r2SCAN predicts that TiIr2 (C2/m) has a Drude plasma frequency of 4.38 eV, a Fermi velocity vF (rms) of 4.85 ×10⁵ m/s, a resistivity–mean free path product (ρλ) of 13.5 ×10⁻¹⁶ Ω m², a lowest free-carrier plasma energy of 3.67 eV, a maximum plasma frequency of 4.82 eV and a resistivity–mean free path product along the best axis of 11.5 ×10⁻¹⁶ Ω m².
r2SCAN gives CaHfCu2 (P4/mmm) a Drude plasma frequency of 4.20 eV, a Fermi velocity vF (rms) of 4.61 ×10⁵ m/s, a resistivity–mean free path product (ρλ) of 13.6 ×10⁻¹⁶ Ω m², a lowest free-carrier plasma energy of 2.35 eV, a maximum plasma frequency of 4.86 eV and a resistivity–mean free path product along the best axis of 10.4 ×10⁻¹⁶ Ω m².
r2SCAN gives TiTaRh6 (P4/mmm) a Drude plasma frequency of 5.84 eV, a Fermi velocity vF (rms) of 5.81 ×10⁵ m/s, a resistivity–mean free path product (ρλ) of 8.90 ×10⁻¹⁶ Ω m², a lowest free-carrier plasma energy of 5.79 eV, a maximum plasma frequency of 5.86 eV and a resistivity–mean free path product along the best axis of 8.88 ×10⁻¹⁶ Ω m².
r2SCAN+rVV10 gives NiRhBi6 (C2/m) a Drude plasma frequency of 2.59 eV, a Fermi velocity vF (rms) of 4.27 ×10⁵ m/s, a resistivity–mean free path product (ρλ) of 33.0 ×10⁻¹⁶ Ω m², a lowest free-carrier plasma energy of 2.42 eV, a maximum plasma frequency of 2.68 eV and a resistivity–mean free path product along the best axis of 30.8 ×10⁻¹⁶ Ω m².
r2SCAN predicts that GdZrAu2Ga2 (P-6m2) has a Drude plasma frequency of 3.84 eV, a Fermi velocity vF (rms) of 5.17 ×10⁵ m/s, a resistivity–mean free path product (ρλ) of 18.8 ×10⁻¹⁶ Ω m², a lowest free-carrier plasma energy of 3.64 eV, a maximum plasma frequency of 4.20 eV and a resistivity–mean free path product along the best axis of 13.7 ×10⁻¹⁶ Ω m².
r2SCAN gives TaCo4Al3 (I4/mmm) a Drude plasma frequency of 3.36 eV, a Fermi velocity vF (rms) of 4.64 ×10⁵ m/s, a resistivity–mean free path product (ρλ) of 21.1 ×10⁻¹⁶ Ω m², a lowest free-carrier plasma energy of 2.09 eV, a maximum plasma frequency of 3.84 eV and a resistivity–mean free path product along the best axis of 16.6 ×10⁻¹⁶ Ω m².
r2SCAN predicts that Cr2Ni6Ru (C2/m) has a Drude plasma frequency of 2.20 eV, a Fermi velocity vF (rms) of 1.42 ×10⁵ m/s, a resistivity–mean free path product (ρλ) of 16.1 ×10⁻¹⁶ Ω m², a lowest free-carrier plasma energy of 1.94 eV, a maximum plasma frequency of 2.51 eV and a resistivity–mean free path product along the best axis of 12.8 ×10⁻¹⁶ Ω m².
r2SCAN+rVV10 gives Y5BiTe4 (Immm) a Drude plasma frequency of 4.67 eV, a Fermi velocity vF (rms) of 6.92 ×10⁵ m/s, a resistivity–mean free path product (ρλ) of 16.5 ×10⁻¹⁶ Ω m², a lowest free-carrier plasma energy of 4.30 eV, a maximum plasma frequency of 5.22 eV and a resistivity–mean free path product along the best axis of 13.7 ×10⁻¹⁶ Ω m².
r2SCAN predicts that ScHf3Ru4 (Pmmm) has a Drude plasma frequency of 4.95 eV, a Fermi velocity vF (rms) of 8.44 ×10⁵ m/s, a resistivity–mean free path product (ρλ) of 17.5 ×10⁻¹⁶ Ω m², a lowest free-carrier plasma energy of 4.59 eV, a maximum plasma frequency of 5.19 eV and a resistivity–mean free path product along the best axis of 15.3 ×10⁻¹⁶ Ω m².
r2SCAN predicts that Ti4CuGaC2 (P-6m2) has a Drude plasma frequency of 3.42 eV, a Fermi velocity vF (rms) of 3.40 ×10⁵ m/s, a resistivity–mean free path product (ρλ) of 15.8 ×10⁻¹⁶ Ω m², a lowest free-carrier plasma energy of 2.10 eV, a maximum plasma frequency of 3.91 eV and a resistivity–mean free path product along the best axis of 12.5 ×10⁻¹⁶ Ω m².
r2SCAN gives Ca2RhAgC (P4/mmm) a Drude plasma frequency of 4.58 eV, a Fermi velocity vF (rms) of 6.93 ×10⁵ m/s, a resistivity–mean free path product (ρλ) of 16.7 ×10⁻¹⁶ Ω m², a lowest free-carrier plasma energy of 2.45 eV, a maximum plasma frequency of 7.14 eV and a resistivity–mean free path product along the best axis of 6.97 ×10⁻¹⁶ Ω m².
r2SCAN gives Sc5NbGa6 (C2/m) a Drude plasma frequency of 2.72 eV, a Fermi velocity vF (rms) of 2.95 ×10⁵ m/s, a resistivity–mean free path product (ρλ) of 23.3 ×10⁻¹⁶ Ω m², a lowest free-carrier plasma energy of 2.24 eV, a maximum plasma frequency of 2.96 eV and a resistivity–mean free path product along the best axis of 19.8 ×10⁻¹⁶ Ω m².
r2SCAN gives Ti4C3 (R-3m) a Drude plasma frequency of 2.86 eV, a Fermi velocity vF (rms) of 3.14 ×10⁵ m/s, a resistivity–mean free path product (ρλ) of 20.0 ×10⁻¹⁶ Ω m², a lowest free-carrier plasma energy of 2.35 eV, a maximum plasma frequency of 3.09 eV and a resistivity–mean free path product along the best axis of 17.4 ×10⁻¹⁶ Ω m².
r2SCAN gives Mg4TiNb3N8 (R-3m) a Drude plasma frequency of 4.56 eV, a Fermi velocity vF (rms) of 5.50 ×10⁵ m/s, a resistivity–mean free path product (ρλ) of 13.6 ×10⁻¹⁶ Ω m², a lowest free-carrier plasma energy of 2.66 eV, a maximum plasma frequency of 5.26 eV and a resistivity–mean free path product along the best axis of 10.3 ×10⁻¹⁶ Ω m².
r2SCAN predicts that BaCaGa4 (Imm2) has a Drude plasma frequency of 2.49 eV, a Fermi velocity vF (rms) of 5.63 ×10⁵ m/s, a resistivity–mean free path product (ρλ) of 47.8 ×10⁻¹⁶ Ω m², a lowest free-carrier plasma energy of 2.21 eV, a maximum plasma frequency of 2.96 eV and a resistivity–mean free path product along the best axis of 35.9 ×10⁻¹⁶ Ω m².
r2SCAN gives TiFe4Sn (F-43m) a Drude plasma frequency of 2.09 eV, a Fermi velocity vF (rms) of 2.75 ×10⁵ m/s, a resistivity–mean free path product (ρλ) of 34.5 ×10⁻¹⁶ Ω m² and a current spin polarization of 63 %.
r2SCAN gives CuNi2SeS2 (Cmc21) a Drude plasma frequency of 1.98 eV, a Fermi velocity vF (rms) of 2.05 ×10⁵ m/s, a resistivity–mean free path product (ρλ) of 28.5 ×10⁻¹⁶ Ω m², a lowest free-carrier plasma energy of 1.15 eV, a maximum plasma frequency of 2.99 eV and a resistivity–mean free path product along the best axis of 13.8 ×10⁻¹⁶ Ω m².
r2SCAN gives TaNi15Ge4 (P4/mmm) a Drude plasma frequency of 1.94 eV, a Fermi velocity vF (rms) of 2.97 ×10⁵ m/s, a resistivity–mean free path product (ρλ) of 39.9 ×10⁻¹⁶ Ω m², a lowest free-carrier plasma energy of 1.27 eV, a maximum plasma frequency of 2.20 eV and a resistivity–mean free path product along the best axis of 30.5 ×10⁻¹⁶ Ω m².
r2SCAN gives TiV2Ru (Immm) a Drude plasma frequency of 5.29 eV, a Fermi velocity vF (rms) of 5.19 ×10⁵ m/s, a resistivity–mean free path product (ρλ) of 9.47 ×10⁻¹⁶ Ω m², a lowest free-carrier plasma energy of 4.30 eV, a maximum plasma frequency of 5.73 eV and a resistivity–mean free path product along the best axis of 7.70 ×10⁻¹⁶ Ω m².
r2SCAN predicts that TaV2PtN (P4/mmm) has a Drude plasma frequency of 3.70 eV, a Fermi velocity vF (rms) of 4.49 ×10⁵ m/s, a resistivity–mean free path product (ρλ) of 17.0 ×10⁻¹⁶ Ω m², a lowest free-carrier plasma energy of 3.00 eV, a maximum plasma frequency of 4.01 eV and a resistivity–mean free path product along the best axis of 15.2 ×10⁻¹⁶ Ω m².
r2SCAN gives CaLaCuAl (F-43m) a Drude plasma frequency of 4.16 eV, a Fermi velocity vF (rms) of 4.73 ×10⁵ m/s and a resistivity–mean free path product (ρλ) of 14.5 ×10⁻¹⁶ Ω m².
r2SCAN gives Ni6InSb (Pmm2) a Drude plasma frequency of 4.13 eV, a Fermi velocity vF (rms) of 3.71 ×10⁵ m/s, a resistivity–mean free path product (ρλ) of 11.1 ×10⁻¹⁶ Ω m², a lowest free-carrier plasma energy of 3.59 eV, a maximum plasma frequency of 4.51 eV and a resistivity–mean free path product along the best axis of 9.24 ×10⁻¹⁶ Ω m².
r2SCAN predicts that MgHf2Co2Ir2Al (P-4m2) has a Drude plasma frequency of 3.89 eV, a Fermi velocity vF (rms) of 5.79 ×10⁵ m/s, a resistivity–mean free path product (ρλ) of 20.1 ×10⁻¹⁶ Ω m², a lowest free-carrier plasma energy of 3.88 eV, a maximum plasma frequency of 3.90 eV and a resistivity–mean free path product along the best axis of 19.8 ×10⁻¹⁶ Ω m².
r2SCAN+rVV10 gives AuGeTe (Pmn2_1) a Drude plasma frequency of 3.72 eV, a Fermi velocity vF (rms) of 6.62 ×10⁵ m/s, a resistivity–mean free path product (ρλ) of 25.5 ×10⁻¹⁶ Ω m², a lowest free-carrier plasma energy of 1.42 eV, a maximum plasma frequency of 5.02 eV and a resistivity–mean free path product along the best axis of 15.6 ×10⁻¹⁶ Ω m².
r2SCAN gives CuMn4S8 (F-43m) a Drude plasma frequency of 2.18 eV, a Fermi velocity vF (rms) of 3.22 ×10⁵ m/s, a resistivity–mean free path product (ρλ) of 34.3 ×10⁻¹⁶ Ω m² and a current spin polarization of 96 %.
r2SCAN gives Ca2PdGa7 (P-4m2) a Drude plasma frequency of 5.00 eV, a Fermi velocity vF (rms) of 8.25 ×10⁵ m/s, a resistivity–mean free path product (ρλ) of 17.1 ×10⁻¹⁶ Ω m², a lowest free-carrier plasma energy of 3.31 eV, a maximum plasma frequency of 5.66 eV and a resistivity–mean free path product along the best axis of 13.6 ×10⁻¹⁶ Ω m².
r2SCAN predicts that BiPdSe (P3m1) has a Drude plasma frequency of 5.44 eV, a Fermi velocity vF (rms) of 8.03 ×10⁵ m/s, a resistivity–mean free path product (ρλ) of 14.2 ×10⁻¹⁶ Ω m², a lowest free-carrier plasma energy of 4.59 eV, a maximum plasma frequency of 5.81 eV and a resistivity–mean free path product along the best axis of 12.5 ×10⁻¹⁶ Ω m².
r2SCAN predicts that CrMnSi2 (P2_1) has a Drude plasma frequency of 2.50 eV, a Fermi velocity vF (rms) of 3.85 ×10⁵ m/s, a resistivity–mean free path product (ρλ) of 31.5 ×10⁻¹⁶ Ω m², a lowest free-carrier plasma energy of 2.41 eV, a maximum plasma frequency of 2.57 eV and a resistivity–mean free path product along the best axis of 29.9 ×10⁻¹⁶ Ω m².
r2SCAN gives YSc3Zn2 (Pmc2_1) a Drude plasma frequency of 1.45 eV, a Fermi velocity vF (rms) of 1.97 ×10⁵ m/s, a resistivity–mean free path product (ρλ) of 51.1 ×10⁻¹⁶ Ω m², a lowest free-carrier plasma energy of 1.41 eV, a maximum plasma frequency of 1.52 eV and a resistivity–mean free path product along the best axis of 45.5 ×10⁻¹⁶ Ω m².
r2SCAN gives Y5Hf (Cmmm) a Drude plasma frequency of 2.78 eV, a Fermi velocity vF (rms) of 2.82 ×10⁵ m/s, a resistivity–mean free path product (ρλ) of 19.2 ×10⁻¹⁶ Ω m², a lowest free-carrier plasma energy of 2.56 eV, a maximum plasma frequency of 2.88 eV and a resistivity–mean free path product along the best axis of 17.7 ×10⁻¹⁶ Ω m².
r2SCAN predicts that Heusler Co2TiSn (Fm-3m) has a Drude plasma frequency of 2.99 eV, a Fermi velocity vF (rms) of 4.79 ×10⁵ m/s, a resistivity–mean free path product (ρλ) of 26.9 ×10⁻¹⁶ Ω m² and a current spin polarization of 100 %.
r2SCAN predicts that La5Pb3P (P6_3/mcm) has a Drude plasma frequency of 0.58 eV, a Fermi velocity vF (rms) of 1.87 ×10⁵ m/s, a resistivity–mean free path product (ρλ) of 297 ×10⁻¹⁶ Ω m², a lowest free-carrier plasma energy of 0.54 eV, a maximum plasma frequency of 0.65 eV and a resistivity–mean free path product along the best axis of 250 ×10⁻¹⁶ Ω m².